{"formula": "AlHF2 adsorbed on Al/Co-terminated CoAl(110)", "xc": "rev-vdW-DF2", "d(Al_ads–Co_surf), shortest [Å]": 2.42, "shortest bond between an Al atom of the adsorbate and an Al atom of the surface [Å]": 2.68, "d(F_ads–Al_surf), shortest [Å]": 1.96, "d(H_ads–Co_surf), shortest [Å]": 1.53, "longest Al-F bond length in the adsorbate [Å]": 1.79, "Al–H bond length in the adsorbate [Å]": 1.98}